- Ni₂AsSe₂, 2D slab, 2L, parallel orientation, Se eclipsing Se: MVS work function φ 5.68 eV
- SnAsSe3, sheet, two layers, parallel, Se over Se: r2SCAN work function φ 5.16 eV
- Mn₂Ga₂Se₅, 2D slab, 2L, parallel orientation, Se eclipsing Se: BEEF-vdW work function φ 4.30 eV
- Ti₂PSe₂, 2D slab, 2L, parallel orientation, Se eclipsing Se: HSE06+D3(BJ) work function φ 5.35 eV